crystal & symmetry & method & remark & energy of mixing ΔE$_{mix}$ (reference states: GaAlPSb and GaAlNSb, both in space group P2221) [meV per atom] \\
\hline
Ga$_2$Al$_2$PNSb$_2$ & P2 & PBEsol & doubtful: the cell and its end members may not have kept one structure & 37.71 \\